compound & system & theory & remark & result \\
\hline
aqueous-phase oxidation of SiF$_{3}$-SiH$_{3}$ (a model cluster for silicon) by HO$_{2}$⁻ at the Si-Si bond & 3 further explicit waters, etchant at 1 mol/L, multistep oxidation & DLPNO-CCSD(T)/CBS//B3LYP-D4 plus ωB97M-V/SMD solvation & this method missed its lab check & free energy of TS1 with respect to the isolated reactants at 25 °C (Si–O formation with 2 H transfers) 41.1 kJ mol⁻¹; Gibbs free energy of the first intermediate (adduct) relative to the separated reactants at 25 °C -56.7 kJ mol⁻¹; ΔG‡ of TS2 measured from the separated reactants at 25 °C (Si–O formation with 3 H transfers) 20.5 kJ mol⁻¹; Gibbs free energy of the second intermediate (adduct) relative to the separated reactants at 25 °C -25.2 kJ mol⁻¹; G(INT3, adduct) − G(separated reactants) at 25 °C -51.1 kJ mol⁻¹ \\
wurtzite gallium mononitride & $\mathrm{Zn_{Ga}}$–$\mathrm{Li_{Ga}}$ pair, charge -1, spin 1, about Cs symmetry, nucleus: Ga with 4 N at 1.92 to 1.95 Å, 1.95 Å from the atom with the most spin & r2SCAN on HSE06 geometries & the isotropic part lacks core polarization; in a test radical the isotropic part was over 25% off the all-electron value & ⁶⁹Ga isotropic hyperfine coupling -48.2 MHz; ⁶⁹Ga anisotropic hyperfine parameter b (A∥ = a + 2b) 1.11 MHz \\
In-Ga-O in the amorphous phase (In:Ga at. ratio 1:1) & Ga atom (bonded to 5 O; 3.99 Å from the defect) at an O vacancy holding one H (charge +1; as H on metal; the missing O was bonded to 3 In and 1 Ga; nearest metals In at 2.5 Å, In at 2.5 Å, In at 2.7 Å, Ga at 2.7 Å and In at 3.0 Å) & DFT (r2SCAN) & not checked against measurements; a learned potential made the glass; includes a lasting rearrangement of the glass; without the cell's charged background, about 0.2 eV higher per unit of positive charge; with the core hole its sign may differ & initial-state ΔBE(Ga 1s) vs. the Ga mean in the defect-free film -0.05 eV; initial-state Ga 1s core-level binding energy shift relative to the same atom in the defect-free structure -0.18 eV \\
reaction Ni(CH2CHCH2)Cp(g) + 3/2 CH3OH(g) → Ni(s) + 8/3 CH3CHCH2(g) + 3/2 CO(g) & - & rev-vdW-DF2 & this method missed its lab check, putting depositions too far uphill & ΔE$_{rxn}$ (electronic) 0.11 eV; ΔG at 200 °C with each gas at 1 bar -1.46 eV; ΔG at 300 °C with each gas at 1 bar -1.76 eV; ΔG at 400 °C with each gas at 1 bar -2.05 eV \\